DFT results

Task: estimate the PBEsol result for TaCo₆Ga (P4/mmm).
Answer: calculated E_gap 0.0 eV

Task: estimate the rev-vdW-DF2 result for Ga substituting for Zn (3-fold site) in Ca3RhZn3 (P-1) (1 in 12).
Answer: N(E) within ~0.4 eV of E_F 0.610 states/eV per atom

Q: What does r2SCAN+rVV10 give for a neutral B vacancy in ScIr2NiB (P4/mmm) (30-atom cell)?
A: The N(E) within ~0.4 eV of E_F is 0.515 states/eV per atom.

Q: What does HSE06 give for the point defect Teᵢ⁰ in Cd₅HgSe₄Te₂ (Cm) (36-atom cell, from the pure elements)?
A: The formation energy E_f is 1.8 eV.

Task: estimate the PET-OMAD-S (machine-learned potential) result for the (001) face of SrMg₂Ag (Cmcm) (8.4 Å film).
Answer: γ_surf 0.7 J m⁻²

Q: What does r²SCAN give for the (001) face of YNiAu (P2₁/c) (13.7 Å film)?
A: The mean nearest-neighbor separation is 2.562 Å, the vertical distance between the film's topmost and bottommost nuclei is 12.91 Å and the shortest interatomic distance is 2.296 Å.

Q: What does HSE06 give for the point defect Ni_Nb⁰ in NbNi₂Al (P6₃/mmc) (32-atom cell, from the pure elements) (remark: doubtful: it includes the strain energy of another functional's geometry)?
A: The formation energy E_f is 2.0 eV.

Task: estimate the PBEsol result for a neutral As-on-Sb antisite (next to 4 Ga) in Ga3AlAs2Sb2 (Pm) (32-atom cell).
Answer: calculated electronic gap between occupied and empty levels 0.000 eV

Q: What does HSE06 give for the (110) face of BeH₂ (I4̄2d) (13.9 Å film)?
A: The γ_surf is 0.9 J m⁻².

Q: What does BEEF-vdW give for Co₄LiZnGe₂ (P4/mmm)?
A: The N(E) within ~0.4 eV of E_F is 0.516 states/eV per atom.

Task: estimate the PBEsol result for the point defect Hᵢ⁰ in AlNbO₄ (C2/c) (24-atom cell).
Answer: total magnetic moment per cell 1 Bohr magnetons

Q: What does PBEsol give for the point defect Ni_Fe in ZrFeZn₄ (F4̄3m) (1 in 4)?
A: The N(E) within ~0.4 eV of E_F is 0.698 states/eV per atom.

Q: What does PET-OMat-S (machine-learned potential) give for Ti₃Au₄Al (I4/mmm)?
A: The bulk modulus B is 131 GPa.

Task: estimate the PBEsol result for Ru₅Rh₄Pt (Pm).
Answer: N(E) within ~0.4 eV of E_F 1.156 states/eV per atom

Task: estimate the r2SCAN+D3(BJ) result for the point defect V_S⁰ (site 4 of 6) in Sn₂S₃Te (P3m1) (48-atom cell, from the pure elements).
Answer: formation energy E_f 2.1 eV

Task: estimate the r²SCAN result for the point defect Cu_Sr⁰ (site 2 of 2) in Sr₂CuO₂ClI (I4mm) (35-atom cell, from the pure elements).
Answer: formation energy E_f 6.8 eV

Task: estimate the r2SCAN+rVV10 result for the (010) face of CoCu₂Al (C2/m) (4.0 Å film) (remark: doubtful: it includes the strain energy of another functional's geometry).
Answer: γ_surf 2.2 J m⁻²

Experiment gives undoped SiO2 (phase not stated) a band gap of 9.0 eV (indirect).
Task: estimate the r²SCAN result for the point defect H_O (site 4 of 8) in SiO₂ (C2/m) (1 in 24).
Answer: calculated largest gap near E_F 3.796 eV and calculated electronic gap between occupied and empty levels 1.752 eV

Task: estimate the PBEsol result for the (100) face of Cd₄SSe₂Te (I4̄2m) (12.2 Å film) (remark: doubtful: the cell's symmetry or starting geometry may have kept it from a lower structure).
Answer: conduction band minimum below the vacuum level 4.5 eV

Q: What does PET-MAD-S 1.6+D3(BJ) (machine-learned potential) give for the (010) face of Cd₂SeTe (Cm) (8.9 Å film)?
A: The γ_surf is 0.4 J m⁻².

Q: What does PET-OMAD-S (machine-learned potential) give for the (100) face of Nb₂CN (Imm2) (4.5 Å film)?
A: The γ_surf is 2.8 J m⁻².

Q: What does HSE12s give for CaYPd₄Al₂ (P6̄m2)?
A: The calculated E_gap is 0.0 eV.

Q: What does BEEF-vdW give for Rb2PdH4 (P42/mnm) (remark: doubtful: it includes the strain energy of another functional's geometry)?
A: The E_f is -0.2 eV per atom.

Task: estimate the r²SCAN result for YRh7 (Fm-3m).
Answer: N(E) within ~0.4 eV of E_F 0.983 states/eV per atom

Q: What does PBEsol give for Ba₄PtP (C2/c)?
A: The N(E) within ~0.4 eV of E_F is 0.865 states/eV per atom, the polycrystalline shear modulus in the Voigt-Reuss-Hill approximation is 8.17 GPa, the Hill Young's modulus E_H is 20.68 GPa, the VRH Poisson's ratio is 0.266, the polycrystalline longitudinal elastic wave velocity v_l is 2.307 km/s and the transverse wave speed c_T in a polycrystalline solid is 1.302 km/s.

Task: estimate the optPBE-vdW result for a neutral Sb interstitial in Ti6CSb2 (P-62m) (27-atom cell).
Answer: N(E) within ~0.4 eV of E_F 0.760 states/eV per atom

Q: What does r²SCAN give for Ca2PtP (Amm2)?
A: The unit cell dimension a is 4.319 Å, the unit cell dimension b is 4.323 Å, the lattice parameter c is 9.826 Å, the calculated density is 5.543 g/cm3, the mean nearest-neighbor separation is 2.650 Å and the shortest interatomic distance is 2.395 Å.

Task: estimate the mBEEF result for the (112̄0) face of PtAg₃ (R3̄m) (8.4 Å film).
Answer: calculated E_gap 0.0 eV

Q: What does r²SCAN give for SrCa2In4O9 (R32)?
A: The volume per atom is 14 A^3/atom.

Q: What does TM give for a neutral N vacancy (site 4 of 5) in Hf3Zr3CN5 (Pmm2) (24-atom cell)?
A: The N(E) within ~0.4 eV of E_F is 0.313 states/eV per atom.

Task: estimate the SCAN+rVV10 result for the (001) face of Ta₂WGe₆ (C222) (6.7 Å film) (remark: doubtful: it includes the strain energy of another functional's geometry).
Answer: γ_surf 2.1 J m⁻²

Q: What does HSE06 give for the point defect Bi_V in MgVO₃ (Cmcm) (1 in 8) (remark: doubtful: it includes the strain energy of another functional's geometry)?
A: The substitution energy E_sub is 6.4 eV.